Simulation summary

| Crystal | Space group | Case | Method | Remark | Result |
|---|---|---|---|---|---|
| wolframite indium niobate | - | [100]–[010] shear strain: +3% | DFT-HSE06 | - | mean NN distance 1.942 angstrom; shortest O nearest-neighbour distance 1.863 angstrom; longest O–X distance (X = first-shell neighbor) 2.188 angstrom |
| SrPt2Zn3 | P6/mmm | - | SevenNet-l3i5 (machine-learned potential) | without LO-TO splitting | top zone-centre optical mode 213 cm⁻¹ |
| ordered Cu2ZnSiSe2.5S1.5 | P1, No. 1 | [001]–[100] shear strain: +2.25% | DFT-PBEsol | doubtful | relative permittivity εr (electronic contribution, averaged over directions) 8.783; zero-frequency electronic refractive index (directional average) 2.964 |
| MgZn2In2Se6 | P1, No. 1 | ε_biax = -1% in the (100) plane | DFT-r2SCAN | - | calculated minimum direct energy gap 1.443 eV |